Formula; Space group; Case; Theory; Remark; A_iso(⁵⁷Fe) [MHz]; Iron-57 axial hyperfine constant (A∥ − A_iso)/2 [MHz]
A-type La2O3; -; iron dopant on a lanthanum site (Fe(La)), charge 0, spin 5/2, about C3v symmetry, nucleus: Fe with 4 O at 1.90 to 1.93 Å, part of the defect and with the most spin; r2SCAN on HSE06 geometries; "transition-metal guests' couplings missed their lab check; the orbital term is left out, and may be large"; -11.4; -0.02
monoclinic Ga2O3; -; iron–zinc complex (Fe(Ga)–Zn(Ga)), charge +1, spin 3/2, on the Ga site with 4 O at a mean 1.84 Å and the Ga site with 6 O at a mean 2.00 Å, about C1 symmetry, nucleus: Fe with 6 O at 1.72 to 2.00 Å, part of the defect and with the most spin; HSE06 hybrid DFT; "transition-metal guests' couplings missed their lab check; the ground state is unsure; the orbital term is left out, and may be large"; -13.8; 1.15
wurtzite GaN; P63mc; Fe on Ga's site next to Ge on Ga's site, charge +1, spin 5/2, about Cs symmetry, nucleus: Fe with 4 N at 1.95 to 2.01 Å, part of the defect and with the most spin; PBEsol on HSE06 geometries; "transition-metal guests' couplings missed their lab check; the orbital term is left out, and may be large"; -11.1; 0.08